Simulation summary

formula; case; method; remark; quadrupole coupling C_Q of ⁷¹Ga [MHz]
melt-quenched amorphous InGaZnO4 (quench rate 3 K/ps); Ga atom (bonded to 5 O at 1.90 to 2.02 Å), quenched, defect-free, sample ID 3; LAK on r²SCAN geometries; "such values missed their lab check; a learned potential made the glass"; -16.5